Calculated properties

Compound; Symmetry; Case; Functional; Cell volume per atom [Å^3/atom]
HfSnS2Se2; Pm; +0.8% biaxial strain in the (100) plane; PET-OMAD-S+D3(BJ) (machine-learned potential); 22.4